Simulation summary

Si dangling bond with three C neighbors and an added H atom near the polar 4H-SiC/SiO2 interface in model 3, Si-face (0001) 4H-SiC under study at interface 1 with SiO2, defect depth 0.7 Å in the 4H-SiC / r2SCAN (remark: one site in one model; shallow levels aren't counted; a lower structure may be missing) / charge state stable throughout the bandgap of 4H-SiC 0.00 e